Calculations on an O atom (bonded to 2 Ga and 1 Zn; 2.84 Å from the defect) at interstitial H (charge -1; as H on metal; nearest metals Ga at 1.6 Å, Ga at 3.3 Å, Zn at 3.5 Å, Zn at 3.5 Å and Ga at 3.6 Å) in InGaZnO4 in a low-density amorphous state at 4.75 g/cm³ with r2SCAN (remark: such values missed their lab check; a learned potential made the glass; usually not the lowest form at this charge; includes a lasting rearrangement of the glass) yield a quadrupole coupling C_Q of ¹⁷O of 5.45 MHz and a field-gradient asymmetry η of 0.34.